Computed values

Ni5Co7 (Pmm2) (uniaxial strain ε = +2% along [001]) was studied in PBEsol, where its magnetic moment per atom equals 1.2 Bohr magnetons per atom.